Computed values

rev-vdW-DF2 run on SiH3SiH2SiH2 on Ni/Si-terminated NiSi(111) at an EtCp precoverage of 1.9 per nm², 1.54 nm² cell finished: shortest Si_ads–Si_surf distance = 2.36 Å, longest Si-H bond length in the adsorbate = 1.50 Å, length of the longest Si-Si bond within the adsorbed species = 2.35 Å
rev-vdW-DF2 run on SiH2CH3 adsorbed on Si-terminated NiSi2(111) precovered with 7.8 CO per nm², 1.15 nm² cell (remark: the surface itself rearranges; the layer rearranges into a lower form than its reference; an adsorbed state may be short-lived; the layer has a lower arrangement that the search missed; the layer is metastable) finished: shortest Si_ads–Si_surf distance = 2.36 Å, adsorbate C–H bond length = 1.10 Å, adsorbate C–Si bond length = 1.88 Å, adsorbate Si–H bond length = 1.50 Å
rev-vdW-DF2 run on SiH3SiHSiH3 adsorbate on the Si-terminated (111) surface of CoSi2 precovered with 4.0 C₅H₅ per nm², 1.49 nm² cell (remark: a bond is so stretched that an adsorbate may be little more than its pieces; the layer rearranges into a higher form than its reference, and a lower one may exist; the layer has a lower arrangement that the search missed) finished: shortest Si_ads–Si_surf distance = 2.31 Å, shortest Si-Co distance (adsorbate Si, surface Co) = 2.27 Å, shortest H-Co distance (adsorbate H, surface Co) = 1.51 Å, longest Si-H bond length in the adsorbate = 1.50 Å, length of the longest Si-Si bond within the adsorbed species = 2.60 Å
rev-vdW-DF2 run on SiH3 adsorbate on Si-terminated NbSi2(10-12) bearing 5.2 I atoms nm⁻², 1.53 nm² cell (remark: the layer rearranges into a higher form than its reference, and a lower one may exist; an adsorbed state may be short-lived) finished: shortest Si_ads–Si_surf distance = 2.31 Å, shortest Si-Nb distance (adsorbate Si, surface Nb) = 2.89 Å, shortest H-Nb distance (adsorbate H, surface Nb) = 2.02 Å, longest Si-H bond length in the adsorbate = 1.60 Å
rev-vdW-DF2 run on SiICH3 adsorbed on Si/Ti-terminated C54-TiSi2(131) (axes a < b < c) finished: shortest Si_ads–Si_surf distance = 2.39 Å, shortest Si-Ti distance (adsorbate Si, surface Ti) = 2.57 Å, shortest I-Ti distance (adsorbate I, surface Ti) = 2.85 Å, adsorbate C–H bond length = 1.10 Å, adsorbate C–Si bond length = 1.90 Å, adsorbate Si–I bond length = 2.69 Å